First-principles data

Q: What does r²SCAN give for the (110) surface of B2 HfRu (space group Pm-3m)?
A: The work function is 4.36 eV.